First-principles data

Task: estimate the r2SCAN (VASP, on a learned potential's structure, cutoff ev: 450, grain ang: 13, mesh ang: 32, relaxed ang: 9) result for a Σ11(113) grain boundary in Cu with C in hole 1, in a 3-fold cell.
Answer: segregation energy per defect -0.8 eV